PBEsol gives BaYO2Cl (P4mm) a C33 of 44.86 GPa, a C44 of 11.23 GPa, a ν (Hill average) of 0.322, a longitudinal wave speed cL in a polycrystal of 4.173 km s⁻¹, a shear sound speed (polycrystalline) of 2.138 km s⁻¹ and a Debye temperature from elastic constants of 252.8 K. PBEsol gives SrHg2Al2 (I4/mmm) a C33 of 88.97 GPa, a C44 of 33.61 GPa, a ν (Hill average) of 0.304, a longitudinal wave speed cL in a polycrystal of 3.568 km s⁻¹, a shear sound speed (polycrystalline) of 1.894 km s⁻¹ and a Debye temperature from elastic constants of 221.9 K. PBEsol predicts that Hf3ZnAl2 (P4/mmm) has a C33 of 150.1 GPa, a C44 of 95.48 GPa, a Drude ħω_p (rms average over x, y and z) of 4.840 eV, an ab-plane unscreened plasma frequency of 5.369 eV, an intraband plasma frequency ωp (E ∥ c) of 3.551 eV and a product of resistivity and electron mean free path, averaged over directions of 10.19 10⁻¹⁶ Ω m². HSE06+D3(BJ) predicts that HfSnTe4 (P3m1) has a C33 of 44.05 GPa, a C44 of 12.32 GPa and a ν (Hill average) of 0.268. r²SCAN predicts that SnMo2CGe2 (I-4m2) has a C33 of 198.9 GPa, a C44 of 39.55 GPa and a ν (Hill average) of 0.416. HSE06 predicts that MoRh3Al2 (P4/mmm) has a C33 of 399.6 GPa, a C44 of 163.2 GPa, a ν (Hill average) of 0.254, a longitudinal wave speed cL in a polycrystal of 6.848 km s⁻¹, a shear sound speed (polycrystalline) of 3.933 km s⁻¹ and a Debye temperature from elastic constants of 547.0 K. PBEsol predicts that Ti2Si3C5 (I-4m2) has a C33 of 326.6 GPa, a C44 of 70.67 GPa, a ν (Hill average) of 0.314, a longitudinal wave speed cL in a polycrystal of 9.385 km s⁻¹, a shear sound speed (polycrystalline) of 4.883 km s⁻¹ and a Debye temperature from elastic constants of 724.5 K. HSE06 predicts that HfIrGe2 (P4/nmm) has a C33 of 233.3 GPa, a C44 of 88.53 GPa, a ν (Hill average) of 0.251, a longitudinal wave speed cL in a polycrystal of 4.595 km s⁻¹, a shear sound speed (polycrystalline) of 2.648 km s⁻¹ and a Debye temperature from elastic constants of 340.7 K. PBEsol predicts that Mg3In2O6 (R3m) has a C33 of 184.1 GPa, a C44 of 50.03 GPa, a ν (Hill average) of 0.337, a longitudinal wave speed cL in a polycrystal of 6.383 km s⁻¹, a shear sound speed (polycrystalline) of 3.163 km s⁻¹ and a Debye temperature from elastic constants of 452.1 K. PBEsol predicts that AgInS2 (P3m1) has a C33 of 147.6 GPa, a C44 of 10.60 GPa, a ν (Hill average) of 0.389, a longitudinal wave speed cL in a polycrystal of 4.174 km s⁻¹, a shear sound speed (polycrystalline) of 1.778 km s⁻¹ and a Debye temperature from elastic constants of 216.8 K. As measured, AgInS2 (chalcopyrite, I-42d) has a Debye temperature of 201 K. PBEsol gives Cs2HgGeSe4 (I-4) a C33 of 22.19 GPa, a C44 of 6.98 GPa, a highest Γ-point phonon frequency of the simulation cell of 260.8 cm-1, a ν (Hill average) of 0.365, a longitudinal wave speed cL in a polycrystal of 2.409 km s⁻¹ and a shear sound speed (polycrystalline) of 1.111 km s⁻¹. PBEsol predicts that Al4Ga2SbAs5 (R3) has a C33 of 142.7 GPa, a C44 of 29.90 GPa, a highest Γ-point phonon frequency of the simulation cell of 354.5 cm-1, an enthalpy of mixing ΔH_mix from the R3 end members Al2GaSb3 and Al2GaAs3 of 16.86 meV per atom, a ν (Hill average) of 0.267 and a Vickers hardness HV from an empirical formula of 5.591 GPa. PBEsol gives LaPdZnGe2 (I-4m2) a C33 of 171.3 GPa, a C44 of 45.36 GPa, a Drude ħω_p (rms average over x, y and z) of 4.038 eV, an ab-plane unscreened plasma frequency of 4.247 eV, an intraband plasma frequency ωp (E ∥ c) of 3.582 eV and a product of resistivity and electron mean free path, averaged over directions of 21.50 10⁻¹⁶ Ω m². PBEsol predicts that Cs2Sr2BiAs (P4mm) has a C33 of 27.94 GPa, a C44 of 4.01 GPa, a ν (Hill average) of 0.302, a longitudinal wave speed cL in a polycrystal of 2.405 km s⁻¹, a shear sound speed (polycrystalline) of 1.280 km s⁻¹ and a Debye temperature from elastic constants of 120.5 K. PBEsol predicts that NbW2C2 (R-3m) has a C33 of 557.6 GPa, a C44 of 147.3 GPa, a ν (Hill average) of 0.285, a longitudinal wave speed cL in a polycrystal of 6.362 km s⁻¹, a shear sound speed (polycrystalline) of 3.490 km s⁻¹ and a Debye temperature from elastic constants of 509.1 K. PBEsol gives Ti4GeC2S (P-6m2) a C33 of 341.2 GPa, a C44 of 151.5 GPa, a ν (Hill average) of 0.207, a longitudinal wave speed cL in a polycrystal of 8.147 km s⁻¹, a shear sound speed (polycrystalline) of 4.953 km s⁻¹ and a Debye temperature from elastic constants of 700.8 K. PBEsol predicts that LaAu2AgZn2 (P-3m1) has a C33 of 112.0 GPa, a C44 of 20.44 GPa, a Drude ħω_p (rms average over x, y and z) of 5.222 eV, an ab-plane unscreened plasma frequency of 5.581 eV, an intraband plasma frequency ωp (E ∥ c) of 4.419 eV and a product of resistivity and electron mean free path, averaged over directions of 12.03 10⁻¹⁶ Ω m². PBEsol predicts that SrMgPd6 (P4/mmm) has a C33 of 145.4 GPa, a C44 of 53.23 GPa, a ν (Hill average) of 0.368, a longitudinal wave speed cL in a polycrystal of 4.205 km s⁻¹, a shear sound speed (polycrystalline) of 1.923 km s⁻¹ and a Debye temperature from elastic constants of 253.8 K. PBEsol predicts that BaCdSn (P63/mmc) has a C33 of 29.48 GPa, a C44 of 26.52 GPa, a ν (Hill average) of 0.221, a longitudinal wave speed cL in a polycrystal of 3.232 km s⁻¹, a shear sound speed (polycrystalline) of 1.935 km s⁻¹ and a Debye temperature from elastic constants of 199.4 K. PBEsol gives Hf3RhCu2 (P4/mmm) a C33 of 188.0 GPa, a C44 of 54.95 GPa, a Drude ħω_p (rms average over x, y and z) of 4.185 eV, an ab-plane unscreened plasma frequency of 4.476 eV, an intraband plasma frequency ωp (E ∥ c) of 3.532 eV and a product of resistivity and electron mean free path, averaged over directions of 8.979 10⁻¹⁶ Ω m². PBEsol predicts that NaNbSe2 (P63/mmc) has a C33 of 114.4 GPa, a C44 of 37.20 GPa, a ν (Hill average) of 0.240, a longitudinal wave speed cL in a polycrystal of 4.688 km s⁻¹, a shear sound speed (polycrystalline) of 2.743 km s⁻¹ and a Debye temperature from elastic constants of 333.7 K. PBEsol gives Na3GaI4 (I4/mmm) a C33 of 40.34 GPa, a C44 of 5.78 GPa, a ν (Hill average) of 0.283, a longitudinal wave speed cL in a polycrystal of 2.727 km s⁻¹, a shear sound speed (polycrystalline) of 1.501 km s⁻¹ and a Debye temperature from elastic constants of 155.3 K. PBEsol predicts that ZrMoZn6 (P4/mmm) has a C33 of 138.2 GPa, a C44 of 15.66 GPa, a ν (Hill average) of 0.384, a longitudinal wave speed cL in a polycrystal of 4.447 km s⁻¹, a shear sound speed (polycrystalline) of 1.930 km s⁻¹ and a Debye temperature from elastic constants of 262.4 K. PBEsol gives TiTaV2Ge2 (P4mm) a C33 of 365.8 GPa, a C44 of 68.92 GPa, a Drude ħω_p (rms average over x, y and z) of 3.695 eV, an ab-plane unscreened plasma frequency of 3.998 eV, an intraband plasma frequency ωp (E ∥ c) of 2.999 eV and a product of resistivity and electron mean free path, averaged over directions of 15.11 10⁻¹⁶ Ω m².